Rb2TlScBr6 [Fm-3m] / r²SCAN+rVV10 / formation enthalpy: -1.7 eV/atom
LiH2PO4·H2O [P21] / r²SCAN+D4 / calculated Eg^dir: 6.36 eV
Na2Cd4S5 [I-4] / r²SCANh / formation enthalpy: -0.9 eV/atom
Cs2AgAuS2 [C2/m] / r²SCAN+rVV10 / theoretical density: 5.49 g/cm3 / energy relative to competing phases: -3 meV atom⁻¹ / atomization energy per atom: 3.30 eV/atom
BaAu2O4 [I41/a] / r2SCAN / bulk modulus B: 104 GPa
BaCo2ThO6 [P21/m] / r²SCAN+U / magnetic moment per atom: 0.0 μB per atom
Cs4AuCl3 [Pm-3m] / HSE06 / calculated Eg^dir: 3.54 eV
Mn4F11 [P1] / r²SCAN+U+rVV10 / volume: 13 Å3/atom
Li3Tm2Ir [P4/mmm] / PBE / formation enthalpy: -0.3 eV/atom
LiTcO3 [R3c] / r2SCAN / volume: 10 Å3/atom
tungsten trioxide (WO3) [R3] / r²SCAN+rVV10 / magnetic moment per atom: 0.0 μB per atom
Rb2NaMoF6 [Fm-3m], gap: HSE06, wavelength: 589, thickness: 500 / an independent-particle absorption spectrum (r²SCAN, shifted to HSE06's gap) / νd: 85.0